DFT results

compound & functional & work of separation [J/m²] & shortest distance across [Å] & interface dipole [eV] \\
\hline
cubic KBr(100)/tetragonal AgYTe2(100) & r2SCAN+rVV10 & 0.146 & 3.46 & -0.208 \\